Simulation summary

Co1 Mo1 N2 (P6_3mc, #186)
functional: DFT-HSE06
electronic density of states near the Fermi level (within about 0.2 eV): 0.097 states/eV per atom
degree of spin polarisation around EF: -40.83 %
max. atomic spin moment ms: 2.379 μB